Task: estimate the r2SCAN+rVV10 result for the reaction P-O + HBr → P-Br + H-O of one molecule with one P-O bond in Si32P4O74 supercell representing PSG with Si/P = 8 (in the product structure for one 1.6 Å bond of the attacked PO4 unit, selected for low transition-state energy, the leaving O bridging 2 P at an angle of 133°) (remark: the glass is a bond-switching model).
Answer: P–O distance (attacked atom to leaving atom) 2.88 Å, d(P–Br) between the attacked atom and the Br from the molecule 2.17 Å, distance d(Br–H) between the molecule's Br and the H being transferred 3.33 Å and distance between the leaving-group oxygen and the transferring hydrogen 1.01 Å